optB88-vdW//rev-vdW-DF2 predicts that the loss of one O atom from adsorbed RuO<sub>3</sub> to the Ru(0001) surface, leaving RuO<sub>2</sub>* and O*, at a silicon precoverage of 15.7 atoms per nm² (supercell area of 1.02 nm²) (remark: this method puts whole depositions too far uphill; the surface itself rearranges; an adsorbed state may be short-lived; the layer is metastable) has a Δ<sub>r</sub>E for separately adsorbed species of -0.87 eV. r2SCAN+rVV10//rev-vdW-DF2 predicts that Al(CH<sub>3</sub>)<sub>2</sub>* + MoF<sub>6</sub>* → Al(CH<sub>3</sub>)<sub>2</sub>F* + MoF<sub>5</sub>* on Mo(111) (remark: this method puts whole depositions too far uphill) has a Δ<sub>r</sub>E for separately adsorbed species of -3.11 eV.